Calculated properties

formula	space group	case	method	density of states within about 0.4 eV of the Fermi level [states/eV per atom]
LaFe2Ga9	P6/mmm, hexagonal	neutral iron vacancy, 24 atoms per supercell	WC	0.431